Calculated properties

crystal & case & method & remark & result \\
\hline
interstitial H at the NiSi(101)/Si(111) interface & areal density 1.95 × 10¹⁴ cm⁻² & HSE06 hybrid DFT & an idealized interface; the same calculation in r2SCAN failed its lab check & segregation energy (from the interior of Si) -1.81 eV; segregation energy (from the interior of NiSi) -0.96 eV; partition energy (inside NiSi less inside Si) -0.85 eV; shift of the electron barrier (doped less clean) 0.30 eV \\
I4/mcm Mo5Si3(110) on Pmmn CrSBr(001) & - & r2SCAN+rVV10 & - & shortest distance across 2.69 Å; interface dipole -0.93 eV \\
InGaO3 (0001) (P6_3/mmc)/TiO2 (110) (P4_2/mnm) stack & - & r2SCAN+rVV10 & - & work of separation 0.51 J/m²; shortest distance across 1.88 Å; interface dipole -0.27 eV \\
HgCdO2 (100) (C2/m) grown on CdSe (10-10) (P6_3mc) & - & r2SCAN+rVV10 with HSE06 band edges & - & valence offset (film less substrate) -0.78 eV; conduction offset (film less substrate) -0.39 eV \\
4H-SiC (0001)/Nb2AlC interface & - & r2SCAN with HSE06 band edges & this method failed its lab check & electron barrier 0.59 eV; hole barrier 2.54 eV \\
SiGe (110)/TiNi2Ga interface & - & r2SCAN meta-GGA & - & interface energy 0.59 J/m² \\
largely disordered MoTl/a-HfSiO4 interface, with 2 interfacial O atoms per nm² & - & r2SCAN with HSE06 band edges & a learned potential made the glass; doubtful & hole barrier 4.353 eV \\
BaTe3 (101) (P-42_1m)/Ba2TiO4 (001) (P2_1/c) stack & - & r2SCAN+rVV10 & - & work of separation 0.63 J/m²; shortest distance across 2.51 Å; interface dipole 1.82 eV \\
Tl3Mg/a-HfO2 interface & - & r2SCAN with HSE06 band edges & a learned potential made the glass; doubtful & hole barrier 4.399 eV \\
I4/mcm CuAl2(110) on Pa-3 RuSe2(100) & - & r2SCAN+rVV10 & this method failed a lab check: work of separation & work of separation 2.01 J/m² \\
Si (001)/IrSi interface, with interfacial P & - & r2SCAN with HSE06 band edges & this method failed its lab check & electron barrier 0.50 eV; hole barrier 0.62 eV \\
HfSeS/WS2 bilayer & - & r2SCAN+rVV10 & - & binding energy 15.70 meV/Å²; spacing 3.357 Å; interface dipole 0.018 eV \\